Calculated properties

compound, symmetry, theory, result
Cs2HfI5Cl, "I4mm, No. 107", HSE, calculated minimum vertical gap between the valence and conduction bands 3.00 eV; calculated Eg^SOC 2.70 eV; calculated minimum direct band gap with spin-orbit coupling 2.70 eV
Cs3Rb2ReO6, "C2/m, No. 12", r²SCAN, electron effective mass m* 0.98 m₀